Simulation summary

- gaseous IrHCl3, name: trichlorohydridoiridium: G0W0@ωB97X-D3(BJ)//ωB97X-D3(BJ) (remark: not checked against measurements) ionization energy of occupied level 7, counted from the highest, degenerate levels grouped 12.1 eV, ionization energy of occupied level 8, counted from the highest, degenerate levels grouped 12.5 eV, ionization energy of occupied level 9, counted from the highest, degenerate levels grouped 12.7 eV, ionization energy of occupied level 10, counted from the highest, degenerate levels grouped 13.0 eV, ionization energy of occupied level 11, counted from the highest, degenerate levels grouped 13.6 eV, ionization energy of occupied level 12, counted from the highest, degenerate levels grouped 13.9 eV
- gaseous YCp2H, name: bis(cyclopentadienyl)hydridoyttrium: G0W0@ωB97X-D3(BJ)//ωB97X-D3(BJ) (remark: not checked against measurements) ionization energy of occupied level 7, counted from the highest, degenerate levels grouped 13.8 eV, ionization energy of occupied level 8, counted from the highest, degenerate levels grouped 17.5 eV, ionization energy of occupied level 9, counted from the highest, degenerate levels grouped 18.0 eV, ionization energy of occupied level 10, counted from the highest, degenerate levels grouped 22.5 eV, ionization energy of occupied level 11, counted from the highest, degenerate levels grouped 26.7 eV, ionization energy of occupied level 12, counted from the highest, degenerate levels grouped 31.7 eV
- gaseous RhCp(C2Me2)(CO), name: (2-butyne)(carbonyl)(cyclopentadienyl)rhodium: G0W0@ωB97X-D3(BJ)//ωB97X-D3(BJ) (remark: not checked against measurements) ionization energy of occupied level 7, counted from the highest, degenerate levels grouped 10.7 eV, ionization energy of occupied level 8, counted from the highest, degenerate levels grouped 10.8 eV, ionization energy of occupied level 9, counted from the highest, degenerate levels grouped 13.1 eV, ionization energy of occupied level 10, counted from the highest, degenerate levels grouped 13.6 eV, ionization energy of occupied level 11, counted from the highest, degenerate levels grouped 14.0 eV, ionization energy of occupied level 12, counted from the highest, degenerate levels grouped 14.5 eV
- gaseous W(CO)4(py), name: tetracarbonyl(pyridine)tungsten: G0W0@ωB97X-D3(BJ)//ωB97X-D3(BJ) (remark: not checked against measurements) ionization energy of occupied level 7, counted from the highest, degenerate levels grouped 13.0 eV, ionization energy of occupied level 8, counted from the highest, degenerate levels grouped 13.5 eV, ionization energy of occupied level 9, counted from the highest, degenerate levels grouped 13.9 eV, ionization energy of occupied level 10, counted from the highest, degenerate levels grouped 14.2 eV, ionization energy of occupied level 11, counted from the highest, degenerate levels grouped 14.3 eV, ionization energy of occupied level 12, counted from the highest, degenerate levels grouped 14.9 eV
- gaseous Rh(OH), name: hydroxorhodium: G0W0@ωB97X-D3(BJ)//ωB97X-D3(BJ) (remark: not checked against measurements) ionization energy of occupied level 7, counted from the highest, degenerate levels grouped 11.3 eV, ionization energy of occupied level 8, counted from the highest, degenerate levels grouped 11.9 eV, ionization energy of occupied level 9, counted from the highest, degenerate levels grouped 12.2 eV, ionization energy of occupied level 10, counted from the highest, degenerate levels grouped 15.3 eV, ionization energy of occupied level 11, counted from the highest, degenerate levels grouped 28.9 eV
- gaseous SiH3CH2SiH2Me, name: 1,3-disilabutane: G0W0@ωB97X-D3(BJ)//ωB97X-D3(BJ) ionization energy of occupied level 7, counted from the highest, degenerate levels grouped 14.3 eV, ionization energy of occupied level 8, counted from the highest, degenerate levels grouped 14.6 eV, ionization energy of occupied level 9, counted from the highest, degenerate levels grouped 14.9 eV, ionization energy of occupied level 10, counted from the highest, degenerate levels grouped 16.9 eV, ionization energy of occupied level 11, counted from the highest, degenerate levels grouped 17.7 eV
- gaseous Nb(NtBu)(OH)3, name: (tert-butylimido)trihydroxoniobium: G0W0@ωB97X-D3(BJ)//ωB97X-D3(BJ) (remark: not checked against measurements) ionization energy of occupied level 7, counted from the highest, degenerate levels grouped 12.9 eV, ionization energy of occupied level 8, counted from the highest, degenerate levels grouped 13.3 eV, ionization energy of occupied level 9, counted from the highest, degenerate levels grouped 14.1 eV, ionization energy of occupied level 10, counted from the highest, degenerate levels grouped 15.4 eV, ionization energy of occupied level 11, counted from the highest, degenerate levels grouped 15.5 eV, ionization energy of occupied level 12, counted from the highest, degenerate levels grouped 16.5 eV
- gaseous SiH2(tBu), name: (tert-butyl)dihydridosilicon: G0W0@ωB97X-D3(BJ)//ωB97X-D3(BJ) (remark: not checked against measurements) ionization energy of occupied level 7, counted from the highest, degenerate levels grouped 12.4 eV, ionization energy of occupied level 8, counted from the highest, degenerate levels grouped 13.3 eV, ionization energy of occupied level 9, counted from the highest, degenerate levels grouped 13.9 eV, ionization energy of occupied level 10, counted from the highest, degenerate levels grouped 15.0 eV, ionization energy of occupied level 11, counted from the highest, degenerate levels grouped 15.3 eV, ionization energy of occupied level 12, counted from the highest, degenerate levels grouped 16.9 eV
- gaseous OEt, name: ethoxyl radical: G0W0@ωB97X-D3(BJ)//ωB97X-D3(BJ) (remark: not checked against measurements; a structure keeps a stray imaginary mode) ionization energy of occupied level 7, counted from the highest, degenerate levels grouped 14.8 eV, ionization energy of occupied level 8, counted from the highest, degenerate levels grouped 15.1 eV, ionization energy of occupied level 9, counted from the highest, degenerate levels grouped 15.9 eV, ionization energy of occupied level 10, counted from the highest, degenerate levels grouped 16.3 eV, ionization energy of occupied level 11, counted from the highest, degenerate levels grouped 16.3 eV, ionization energy of occupied level 12, counted from the highest, degenerate levels grouped 17.2 eV
- gaseous Rh(MeCp)(CO)2, name: dicarbonyl(methylcyclopentadienyl)rhodium: G0W0@ωB97X-D3(BJ)//ωB97X-D3(BJ) (remark: not checked against measurements) ionization energy of occupied level 7, counted from the highest, degenerate levels grouped 13.0 eV, ionization energy of occupied level 8, counted from the highest, degenerate levels grouped 13.2 eV, ionization energy of occupied level 9, counted from the highest, degenerate levels grouped 13.7 eV, ionization energy of occupied level 10, counted from the highest, degenerate levels grouped 14.3 eV, ionization energy of occupied level 11, counted from the highest, degenerate levels grouped 14.8 eV, ionization energy of occupied level 12, counted from the highest, degenerate levels grouped 15.4 eV
- gaseous AlH(SiMe3), name: hydrido(trimethylsilyl)aluminium: G0W0@ωB97X-D3(BJ)//ωB97X-D3(BJ) (remark: not checked against measurements) ionization energy of occupied level 7, counted from the highest, degenerate levels grouped 13.7 eV, ionization energy of occupied level 8, counted from the highest, degenerate levels grouped 13.9 eV, ionization energy of occupied level 9, counted from the highest, degenerate levels grouped 14.4 eV, ionization energy of occupied level 10, counted from the highest, degenerate levels grouped 14.7 eV, ionization energy of occupied level 11, counted from the highest, degenerate levels grouped 15.7 eV, ionization energy of occupied level 12, counted from the highest, degenerate levels grouped 22.0 eV
- gaseous B(SH)2, name: bis(sulfanyl)boron: G0W0@ωB97X-D3(BJ)//ωB97X-D3(BJ) (remark: not checked against measurements) ionization energy of occupied level 7, counted from the highest, degenerate levels grouped 14.1 eV, ionization energy of occupied level 8, counted from the highest, degenerate levels grouped 14.4 eV, ionization energy of occupied level 9, counted from the highest, degenerate levels grouped 16.6 eV, ionization energy of occupied level 10, counted from the highest, degenerate levels grouped 16.9 eV, ionization energy of occupied level 11, counted from the highest, degenerate levels grouped 23.0 eV, ionization energy of occupied level 12, counted from the highest, degenerate levels grouped 23.8 eV
- gaseous W(vinyl)F5, name: pentafluoro(vinyl)tungsten: G0W0@ωB97X-D3(BJ)//ωB97X-D3(BJ) (remark: not checked against measurements) ionization energy of occupied level 7, counted from the highest, degenerate levels grouped 15.8 eV, ionization energy of occupied level 8, counted from the highest, degenerate levels grouped 16.3 eV, ionization energy of occupied level 9, counted from the highest, degenerate levels grouped 16.5 eV, ionization energy of occupied level 10, counted from the highest, degenerate levels grouped 17.3 eV, ionization energy of occupied level 11, counted from the highest, degenerate levels grouped 17.6 eV, ionization energy of occupied level 12, counted from the highest, degenerate levels grouped 18.2 eV
- gaseous AlHEt, name: ethylhydridoaluminium: G0W0@ωB97X-D3(BJ)//ωB97X-D3(BJ) (remark: not checked against measurements) ionization energy of occupied level 7, counted from the highest, degenerate levels grouped 13.6 eV, ionization energy of occupied level 8, counted from the highest, degenerate levels grouped 14.8 eV, ionization energy of occupied level 9, counted from the highest, degenerate levels grouped 15.3 eV, ionization energy of occupied level 10, counted from the highest, degenerate levels grouped 20.2 eV, ionization energy of occupied level 11, counted from the highest, degenerate levels grouped 24.0 eV
- gaseous Ti(C5Me5)(OMe)3, name: trimethoxo(pentamethylcyclopentadienyl)titanium: G0W0@ωB97X-D3(BJ)//ωB97X-D3(BJ) (remark: not checked against measurements) ionization energy of occupied level 7, counted from the highest, degenerate levels grouped 11.7 eV, ionization energy of occupied level 8, counted from the highest, degenerate levels grouped 11.8 eV, ionization energy of occupied level 9, counted from the highest, degenerate levels grouped 12.6 eV, ionization energy of occupied level 10, counted from the highest, degenerate levels grouped 13.3 eV, ionization energy of occupied level 11, counted from the highest, degenerate levels grouped 13.6 eV, ionization energy of occupied level 12, counted from the highest, degenerate levels grouped 13.8 eV
- gaseous SiH(OEt)2, name: diethoxohydridosilicon: G0W0@ωB97X-D3(BJ)//ωB97X-D3(BJ) (remark: not checked against measurements) ionization energy of occupied level 7, counted from the highest, degenerate levels grouped 12.1 eV, ionization energy of occupied level 8, counted from the highest, degenerate levels grouped 13.0 eV, ionization energy of occupied level 9, counted from the highest, degenerate levels grouped 13.4 eV, ionization energy of occupied level 10, counted from the highest, degenerate levels grouped 13.7 eV, ionization energy of occupied level 11, counted from the highest, degenerate levels grouped 14.3 eV, ionization energy of occupied level 12, counted from the highest, degenerate levels grouped 14.4 eV
- gaseous ZrCl(OMe)3, name: chlorotrimethoxozirconium: G0W0@ωB97X-D3(BJ)//ωB97X-D3(BJ) (remark: not checked against measurements) ionization energy of occupied level 7, counted from the highest, degenerate levels grouped 15.5 eV, ionization energy of occupied level 8, counted from the highest, degenerate levels grouped 15.5 eV, ionization energy of occupied level 9, counted from the highest, degenerate levels grouped 15.7 eV, ionization energy of occupied level 10, counted from the highest, degenerate levels grouped 22.0 eV, ionization energy of occupied level 11, counted from the highest, degenerate levels grouped 23.4 eV, ionization energy of occupied level 12, counted from the highest, degenerate levels grouped 30.1 eV
- gaseous MoCpCl(CO)2, name: dicarbonylchloro(cyclopentadienyl)molybdenum: G0W0@ωB97X-D3(BJ)//ωB97X-D3(BJ) (remark: not checked against measurements; a ground state's spin is unsure) ionization energy of occupied level 7, counted from the highest, degenerate levels grouped 13.9 eV, ionization energy of occupied level 8, counted from the highest, degenerate levels grouped 14.2 eV, ionization energy of occupied level 9, counted from the highest, degenerate levels grouped 14.2 eV, ionization energy of occupied level 10, counted from the highest, degenerate levels grouped 14.7 eV, ionization energy of occupied level 11, counted from the highest, degenerate levels grouped 14.8 eV, ionization energy of occupied level 12, counted from the highest, degenerate levels grouped 15.2 eV
- gaseous IrCp(CO)(NCMe), name: (acetonitrile)(carbonyl)(cyclopentadienyl)iridium: G0W0@ωB97X-D3(BJ)//ωB97X-D3(BJ) (remark: not checked against measurements) ionization energy of occupied level 7, counted from the highest, degenerate levels grouped 12.2 eV, ionization energy of occupied level 8, counted from the highest, degenerate levels grouped 12.3 eV, ionization energy of occupied level 9, counted from the highest, degenerate levels grouped 13.3 eV, ionization energy of occupied level 10, counted from the highest, degenerate levels grouped 13.7 eV, ionization energy of occupied level 11, counted from the highest, degenerate levels grouped 14.5 eV, ionization energy of occupied level 12, counted from the highest, degenerate levels grouped 14.9 eV
- gaseous SiF2, name: silicon difluoride: G0W0@ωB97X-D3(BJ)//ωB97X-D3(BJ) (remark: not checked against measurements) ionization energy of occupied level 7, counted from the highest, degenerate levels grouped 37.6 eV
- gaseous SeH(NiPr2), name: (diisopropylamido)hydridoselenium: G0W0@ωB97X-D3(BJ)//ωB97X-D3(BJ) ionization energy of occupied level 7, counted from the highest, degenerate levels grouped 12.7 eV, ionization energy of occupied level 8, counted from the highest, degenerate levels grouped 12.8 eV, ionization energy of occupied level 9, counted from the highest, degenerate levels grouped 13.7 eV, ionization energy of occupied level 10, counted from the highest, degenerate levels grouped 14.1 eV, ionization energy of occupied level 11, counted from the highest, degenerate levels grouped 14.5 eV, ionization energy of occupied level 12, counted from the highest, degenerate levels grouped 15.1 eV
- gaseous Ge(SH)3, name: tris(sulfanyl)germanium: G0W0@ωB97X-D3(BJ)//ωB97X-D3(BJ) (remark: not checked against measurements) ionization energy of occupied level 7, counted from the highest, degenerate levels grouped 11.9 eV, ionization energy of occupied level 8, counted from the highest, degenerate levels grouped 13.5 eV, ionization energy of occupied level 9, counted from the highest, degenerate levels grouped 13.9 eV, ionization energy of occupied level 10, counted from the highest, degenerate levels grouped 14.4 eV, ionization energy of occupied level 11, counted from the highest, degenerate levels grouped 16.6 eV, ionization energy of occupied level 12, counted from the highest, degenerate levels grouped 17.0 eV
- gaseous NiI2, name: nickel diiodide: G0W0@ωB97X-D3(BJ)//ωB97X-D3(BJ) (remark: not checked against measurements) ionization energy of occupied level 7, counted from the highest, degenerate levels grouped 11.8 eV, ionization energy of occupied level 8, counted from the highest, degenerate levels grouped 12.8 eV, ionization energy of occupied level 9, counted from the highest, degenerate levels grouped 13.7 eV, ionization energy of occupied level 10, counted from the highest, degenerate levels grouped 14.1 eV, ionization energy of occupied level 11, counted from the highest, degenerate levels grouped 14.7 eV, ionization energy of occupied level 12, counted from the highest, degenerate levels grouped 15.1 eV
- gaseous ZrFCl2, name: dichlorofluorozirconium: G0W0@ωB97X-D3(BJ)//ωB97X-D3(BJ) (remark: not checked against measurements) ionization energy of occupied level 7, counted from the highest, degenerate levels grouped 15.9 eV, ionization energy of occupied level 8, counted from the highest, degenerate levels grouped 24.7 eV, ionization energy of occupied level 9, counted from the highest, degenerate levels grouped 35.1 eV, ionization energy of occupied level 10, counted from the highest, degenerate levels grouped 38.1 eV, ionization energy of occupied level 11, counted from the highest, degenerate levels grouped 38.9 eV, ionization energy of occupied level 12, counted from the highest, degenerate levels grouped 39.6 eV
- gaseous NbOBr3, name: tribromooxoniobium: G0W0@ωB97X-D3(BJ)//ωB97X-D3(BJ) (remark: not checked against measurements) ionization energy of occupied level 7, counted from the highest, degenerate levels grouped 13.9 eV, ionization energy of occupied level 8, counted from the highest, degenerate levels grouped 14.0 eV, ionization energy of occupied level 9, counted from the highest, degenerate levels grouped 24.4 eV, ionization energy of occupied level 10, counted from the highest, degenerate levels grouped 28.0 eV
- gaseous TiOBr, name: bromooxotitanium: G0W0@ωB97X-D3(BJ)//ωB97X-D3(BJ) (remark: not checked against measurements) ionization energy of occupied level 7, counted from the highest, degenerate levels grouped 12.0 eV, ionization energy of occupied level 8, counted from the highest, degenerate levels grouped 12.3 eV, ionization energy of occupied level 9, counted from the highest, degenerate levels grouped 22.8 eV, ionization energy of occupied level 10, counted from the highest, degenerate levels grouped 27.1 eV
- gaseous MoI4, name: molybdenum tetraiodide: G0W0@ωB97X-D3(BJ)//ωB97X-D3(BJ) (remark: not checked against measurements) ionization energy of occupied level 7, counted from the highest, degenerate levels grouped 11.7 eV, ionization energy of occupied level 8, counted from the highest, degenerate levels grouped 11.8 eV, ionization energy of occupied level 9, counted from the highest, degenerate levels grouped 12.0 eV, ionization energy of occupied level 10, counted from the highest, degenerate levels grouped 21.1 eV, ionization energy of occupied level 11, counted from the highest, degenerate levels grouped 21.4 eV
- gaseous AlEt2, name: diethylaluminium: G0W0@ωB97X-D3(BJ)//ωB97X-D3(BJ) (remark: not checked against measurements) ionization energy of occupied level 7, counted from the highest, degenerate levels grouped 12.7 eV, ionization energy of occupied level 8, counted from the highest, degenerate levels grouped 13.1 eV, ionization energy of occupied level 9, counted from the highest, degenerate levels grouped 14.5 eV, ionization energy of occupied level 10, counted from the highest, degenerate levels grouped 14.7 eV, ionization energy of occupied level 11, counted from the highest, degenerate levels grouped 15.0 eV, ionization energy of occupied level 12, counted from the highest, degenerate levels grouped 19.9 eV
- gaseous IrF2, name: iridium difluoride: G0W0@ωB97X-D3(BJ)//ωB97X-D3(BJ) (remark: not checked against measurements) ionization energy of occupied level 7, counted from the highest, degenerate levels grouped 15.4 eV, ionization energy of occupied level 8, counted from the highest, degenerate levels grouped 16.6 eV, ionization energy of occupied level 9, counted from the highest, degenerate levels grouped 17.5 eV, ionization energy of occupied level 10, counted from the highest, degenerate levels grouped 18.1 eV, ionization energy of occupied level 11, counted from the highest, degenerate levels grouped 36.2 eV, ionization energy of occupied level 12, counted from the highest, degenerate levels grouped 36.9 eV
- gaseous AsH2(OtBu), name: (tert-butoxy)arsine: G0W0@ωB97X-D3(BJ)//ωB97X-D3(BJ) ionization energy of occupied level 7, counted from the highest, degenerate levels grouped 13.3 eV, ionization energy of occupied level 8, counted from the highest, degenerate levels grouped 13.5 eV, ionization energy of occupied level 9, counted from the highest, degenerate levels grouped 14.2 eV, ionization energy of occupied level 10, counted from the highest, degenerate levels grouped 14.4 eV, ionization energy of occupied level 11, counted from the highest, degenerate levels grouped 15.5 eV, ionization energy of occupied level 12, counted from the highest, degenerate levels grouped 16.2 eV
- gaseous SbS2, name: antimony disulfide: G0W0@ωB97X-D3(BJ)//ωB97X-D3(BJ) (remark: not checked against measurements) ionization energy of occupied level 7, counted from the highest, degenerate levels grouped 12.6 eV, ionization energy of occupied level 8, counted from the highest, degenerate levels grouped 16.0 eV, ionization energy of occupied level 9, counted from the highest, degenerate levels grouped 16.5 eV, ionization energy of occupied level 10, counted from the highest, degenerate levels grouped 20.9 eV, ionization energy of occupied level 11, counted from the highest, degenerate levels grouped 21.5 eV, ionization energy of occupied level 12, counted from the highest, degenerate levels grouped 22.5 eV
- gaseous SiMe2(SiMe3), name: dimethyl(trimethylsilyl)silicon: G0W0@ωB97X-D3(BJ)//ωB97X-D3(BJ) (remark: not checked against measurements) ionization energy of occupied level 7, counted from the highest, degenerate levels grouped 13.9 eV, ionization energy of occupied level 8, counted from the highest, degenerate levels grouped 14.3 eV, ionization energy of occupied level 9, counted from the highest, degenerate levels grouped 14.6 eV, ionization energy of occupied level 10, counted from the highest, degenerate levels grouped 14.8 eV, ionization energy of occupied level 11, counted from the highest, degenerate levels grouped 16.1 eV, ionization energy of occupied level 12, counted from the highest, degenerate levels grouped 16.4 eV